DFT results

r2SCAN+rVV10 run on sixfold-coordinated site on the α-AlF3 (01-12) surface, reaction Al(NH2)* + 2 F* → Al vacancy + AlF2(NH2)(g) at a top Al atom (originally bonded to 6 F), in-plane supercell area: 1.92 nm2 (remark: not checked against measurements) finished: desorption energy of the etch product = 6.12 eV